DFT results

Crystal	Symmetry	System	Method	Remark	Result
orthorhombic CaPdO3	Cmcm	-	PBEsol+DMFT	-	largest screened d-shell local moment in the paramagnetic phase 0.000 Bohr magnetons; max. d-shell μ_inst 1.114 Bohr magnetons
ZrMn2O6	P-31m	at 5 GPa	PBEsol+DMFT	not the ground state	largest screened d-shell local moment in the paramagnetic phase 2.901 Bohr magnetons; max. d-shell μ_inst 3.103 Bohr magnetons
Sr2MnO3	Immm	-0.5% uniaxial strain along [010]	PBEsol+DMFT	-	largest screened d-shell local moment in the paramagnetic phase 4.579 Bohr magnetons; max. d-shell μ_inst 4.623 Bohr magnetons
tetragonal NbRh2Zn	I4/mmm	-	PBEsol+DMFT	-	largest screened d-shell local moment in the paramagnetic phase 0.046 Bohr magnetons; max. d-shell μ_inst 1.702 Bohr magnetons; mass enhancement m*/m 1.106
triclinic NiWO4 (nickel(II) tungstate)	P-1	-	PBEsol+DMFT	not the ground state	largest screened d-shell local moment in the paramagnetic phase 1.837 Bohr magnetons; max. d-shell μ_inst 1.886 Bohr magnetons
cubic AuInPd	F-43m	-	PBEsol+DMFT	-	largest screened d-shell local moment in the paramagnetic phase 0.013 Bohr magnetons; max. d-shell μ_inst 0.655 Bohr magnetons; mass enhancement m*/m 1.015
tetragonal HfNi2Si2	I4/mmm	-	PBEsol+DMFT	-	largest screened d-shell local moment in the paramagnetic phase 0.051 Bohr magnetons; max. d-shell μ_inst 0.963 Bohr magnetons; mass enhancement m*/m 1.137
CoAuSn2	P-3m1	-	PBEsol+DMFT	-	largest screened d-shell local moment in the paramagnetic phase 0.166 Bohr magnetons; max. d-shell μ_inst 1.363 Bohr magnetons; mass enhancement m*/m 1.258